Simulation summary

- α-cristobalite SiO2(101) surface with 4.9 single silanol groups per nm², C atom (in C2H7AlN; bonded to 3 H and C) of the adsorbed product of the step O-AlEt2* + NH3 → O-AlEt(NH2)* + C2H6 (earlier: AlEt3 monomer binds at O-H and loses Et as C2H6), adsorption density 0.61 nm⁻²: r2SCAN ΔSCF on r2SCAN+rVV10 geometries (remark: not checked against measurements; the product may have lower forms) core-level C 1s binding-energy shift (relative to C bonded to 3 H and C in gaseous AlEt3) -0.60 eV, initial-state part of the C 1s shift (relative to C bonded to 3 H and C in gaseous AlEt3) -0.01 eV, final-state (screening) part of the C 1s shift (relative to C bonded to 3 H and C in gaseous AlEt3) -0.59 eV